Calculations on the reaction RhCl(PF3)2* → RhCl(PF3)* + PF3* on Rh(211) precovered with 5.6 Al per nm² (1.78 nm² cell) with harmonic transition-state theory on optB88-vdW//rev-vdW-DF2 (remark: the same calculation in rev-vdW-DF2 missed its lab check on clean surfaces' barriers; may be too fast, as any rise to the separated fragments isn't counted) yield a log10 of the reactive sticking coefficient at 300 °C of 0.0.

Calculations on the surface reaction HCHO_ads → HCO_ads + H_ads on Ir(111) with 2.9 × 10¹⁴ cm⁻² of preadsorbed CH2CHCH2 (1.03 nm² cell) with harmonic transition-state theory on r²SCAN+rVV10//rev-vdW-DF2 (remark: the same calculation in rev-vdW-DF2 missed its lab check on clean surfaces' barriers; any barrier to entering the layer is left out; the saddle is mainly another motion than the bond's breaking) yield a base-10 logarithm of the reaction probability per incident gas molecule at 300 °C, if not blocked by the layer of 0.0.

With harmonic transition-state theory on rev-vdW-DF2, we obtain for the surface reaction HCOOH_ads → CHOH_ads + O_ads on Mo(321) with 9.0 × 10¹⁴ cm⁻² of preadsorbed CO (1.11 nm² cell) (remark: this method missed its lab check on clean surfaces' barriers; the layer has a lower arrangement that the search missed; the barrier may be too high, as the path starts above the reactants' lowest state; the layer rearranges into a higher form than its reference, and a lower one may exist; the search may have missed a lower arrangement of the layer; any barrier to entering the layer is left out) a base-10 logarithm of the reaction probability per incident gas molecule at 300 °C, if not blocked by the layer of 0.0.

Calculations on the reaction Ru(dmpd)2* → Ru(CH3C(CH)CHC(CH2)CH3)(dmpd)* + H* on Ru(10-15) precovered with 5.9 CO per nm² (1.69 nm² cell, dmpd: 2,4-dimethylpentadienyl) with harmonic transition-state theory on rev-vdW-DF2 (remark: this method missed its lab check on clean surfaces' barriers; any barrier to entering the layer is left out; may be too fast, as any rise to the separated fragments isn't counted) yield a base-10 logarithm of the reaction probability per incident gas molecule at 300 °C, if not blocked by the layer of 0.0.